Lu2MoO6 in I-42m by DFT (r2SCAN) → longitudinal piezoelectric e constant maximised over direction 0.30 C/m², max. longitudinal piezo coefficient d 3.2 pC/N, maximum shear piezoelectric response d_shear 7.7 pC/N, hydrostatic charge coefficient dh (absolute value) 0.0 pC/N, maximum longitudinal piezoelectric voltage coefficient 31.2 mV m/N, maximum thickness-mode electromechanical coupling coefficient k_t² 0.4 %
LaBiS3 in P21/m, at 300 K by r2SCAN+rVV10 → lattice contribution to the thermal conductivity 2.0 W m-1 K-1, phonon thermal conductivity of the isotopically pure crystal 2.0 W m-1 K-1, lattice thermal conductivity κL for 100 nm grains 1.5 W m-1 K-1, lattice heat diffusivity 1.3 mm²/s, constant-volume heat capacity 1.51 MJ/(m³ K), heat-capacity-weighted relative anharmonic linewidth (% of phonon frequency) 3.5